Computed values

With r²SCAN, we obtain for Rh1 V4 (010) (#12) (6.2 Å thick film) a theoretical bandgap energy of 0.00 eV.